DFT results

formula, space group, theory, remark, E_form [eV per atom]
In6GaAs2Sb5, R3m, OFR2, doubtful: it includes the strain energy of another functional's geometry, -0.18
tetragonal CaFePtSi₂, I4̄m2, DFT-LDA, -, -0.81
orthorhombic PbZn₂SnSe₄, Pmmm, DFT-LDA, doubtful: it includes the strain energy of another functional's geometry, -0.30
rhombohedral ordered Cd₀.₂₅Zn₀.₇₅O, R3̄m, r2SCAN meta-GGA, -, -1.45
Sr2Pt3CuSn4, P-4m2, DFT-LDA, doubtful: it includes the strain energy of another functional's geometry, -0.70
In4BiS3, I4/mmm, DFT (PBEsol), -, -0.32
monoclinic TaRh, P2₁/m, r²SCAN-L, doubtful: it includes the strain energy of another functional's geometry, -0.43
cubic IrMgIn₃, Pm3̄m, OFR2, doubtful: it includes the strain energy of another functional's geometry, 0.02
Sn2TeO5, P-421c, r2SCAN meta-GGA, -, -1.10
rhombohedral TaNi₄, R3̄m, r2SCAN meta-GGA, -, 0.19
CrPt4Cu3, I4/mmm, MACE-MPA-0 (machine-learned potential), -, -0.20
monoclinic BaSeP₂O₈, C2/m, MS0, -, -2.16